SnTiSe₄, freestanding sheet, constrained to the SnGeSe₄ lattice by PBEsol => mean nearest-neighbor separation 2.583 angstrom, separation of the outermost nuclei along the surface normal 3.146 angstrom, Ti-site bond length averaged over the 6 nearest neighbours 2.568 angstrom